## PbTcF6 (C2/m)
r2SCAN results
mean combined spin moment of each Tc atom and the polarization it induces: 3 Bohr magnetons

## Y₂CuFeO₆ (yttrium copper iron oxide) (P2₁/c)
r2SCAN+U results
B/G: 2.17
longitudinal sound velocity: 7.19 km/s
transverse acoustic velocity: 3.84 km/s
average sound velocity: 4.29 km/s
Debye temperature TD: 574 K
theoretical minimum κL: 1.7 W/(m·K)

## intermetallic Ba₂Ga (I4/mmm)
r2SCAN+rVV10 results
average Bader charge of Ba: 0.83 e
average Bader charge of Ga: -1.67 e

## V3Rh2Ir3 (Immm)
r2SCAN results
total magnetic moment per atom: 0.2 μB per atom

## ZnPu₂F₈ (zinc plutonium fluoride) (C2/m)
r2SCAN+U results
distance to the convex hull: 90 meV/atom
D_calc: 7.26 g/cm3

## YNiP2 (I-4m2)
r2SCAN results
wavelength of the dip in reflectivity: 720 nm
R at the reflectance dip: 41 %

## Ba₄GaO (barium gallium oxide) (Pmn2₁)
r2SCAN results
product of resistivity and electron mean free path along the least favourable axis: 83.9 ×10⁻¹⁶ Ω m²
charge-current spin polarization Pj: -3 %

## MnV₃(PO₄)₆ (P1)
r2SCAN+U results
distance to the convex hull: 34 meV/atom
D_calc: 3.07 g/cm3

## CsKSiO3 (P-1)
HSE06 results
calculated bandgap: 5.6 eV

## RbBaUBr6 (P-31c)
r2SCAN+U results
calculated bandgap: 2.6 eV

## ZnCO₃ (zinc(II) carbonate) (Pnma)
r2SCAN results
distance to the convex hull: 49 meV/atom
cohesive energy per atom: 5.05 eV/atom
D_calc: 4.32 g/cm3
expt.: ZnCO3 (trigonal, R-3c): density = 4.44 g/cm³ (298 K)

## intermetallic Ba₄Pd₄Ga (P4₂/n)
r2SCAN results
principal EFG component Vzz at the Ba site: -11.1 ×10²¹ V/m²
Ba-site field-gradient asymmetry parameter: 0.17
magnitude of the Ba quadrupole coupling constant: 63.5 MHz
Ba NQR frequency ν_NQR (highest line): 31.9 MHz
principal EFG component Vzz at the Pd site: -10.7 ×10²¹ V/m²
Pd-site field-gradient asymmetry parameter: 0.57

## intermetallic FeCu₄Zn₅ (P4/mmm)
r2SCAN results
incompressibility: 135 GPa

## cubic Mn₃B₇O₁₃Cl boracite
r2SCAN+U results
calculated smallest direct band-gap energy Eg,dir: 4.40 eV

## Ba₂CeNbO₆ (barium cerium niobate) (I4/m)
r2SCAN+U results
in-plane (ab) electron effective mass: 1.2 m_0
electron effective mass me* along the c direction: 0.57 m_0

## LiSr₂PuSe₄ (lithium strontium plutonium selenide) (P2/m)
r2SCAN+rVV10 shifted to the HSE06 gap results
calculated excess of the optical onset over the energy gap: 0.30 eV
E_onset (direct absorption, α = 10/μm): 3.09 eV
direct contribution to the absorption coefficient at 589 nm: 0.16 per μm
maximum theoretical PV efficiency for a 0.5-micrometer-thick absorber (direct absorption only): 16.5 %